First-principles data

- AlInN2 [#160], point defect Se_N (next to 1 Al and 3 In), sublattice concentration 1/14: r²SCAN (remark: doubtful) substitution energy 3.14 eV
- Sc2YN3 [#164], point defect O_N (next to 3 Sc and 3 Y), sublattice concentration 1/12: DFT-LDA (remark: doubtful: it includes the strain energy of another functional's geometry) substitution energy -3.48 eV
- SnGeSTe [#160], point defect Sb_Sn, sublattice concentration 1/7: MACE-MPA-0 (machine-learned potential) substitution energy 0.65 eV
- Ta2AgAl5 [P4/mmm], Pt substituting for Ag, 1 in 4: PET-MAD-S 1.6 (machine-learned potential) substitution energy -1.53 eV
- GaAlBAs3 [C2221], Hg substituting for B, 1 in 4: GGA-PBE substitution energy 0.83 eV
- Cu6As2P3Br3 [#146], point defect Si_As (site 1 of 2), sublattice concentration 1/4: GGA-PBE substitution energy 0.29 eV
- rock-salt TiC [Fm-3m], Hf substituting for Ti, 1 in 16: r²SCAN substitution energy 0.24 eV
- ZrTiCu2 [Cm], Li substituting for Cu (site 1 of 3), 1 in 12: GGA-PBEsol substitution energy 1.04 eV
- In6PAs3Sb2 [P3m1], Sn substituting for In (site 1 of 6), 1 in 18: PET-OMat-S (machine-learned potential) substitution energy 0.27 eV
- CaNa2OF2 [#123], point defect Ag_Na, sublattice concentration 1/8: PET-OMAD-S (machine-learned potential) substitution energy 2.16 eV
- Mo2Se3Te [#156], point defect Sb_Se (site 3 of 3), -1.5% (0001) epitaxial strain, dopant fraction 1/12: PBE+D3(BJ) substitution energy 1.79 eV
- Ga3InSe3S [#156], point defect Cd_In, ε_biaxial = +2%, strain plane (0001) in the ordered-cell basis, doping level 1/4: PBE+D3 (remark: doubtful: it includes the strain energy of another functional's geometry) substitution energy 0.82 eV
- WTe2, Sc substituting for W in a sheet, 1 in 12: GGA-PBE (remark: doubtful: it includes the strain energy of another functional's geometry) substitution energy -1.45 eV
- C15 W2Hf [#227], vanadium-for-tungsten substitution, sublattice concentration 1/16: GGA-PBE substitution energy 0.02 eV
- ScBi2SbTe6, Pb substituting for Bi (site 2 of 2) in a sheet, 1 in 4: GGA-PBE (remark: doubtful: it includes the strain energy of another functional's geometry) substitution energy 0.19 eV
- Al6NbTa [#12], point defect In_Al (next to 8 Al, 2 Nb and 2 Ta), sublattice concentration 1/36: GGA-PBEsol substitution energy 1.10 eV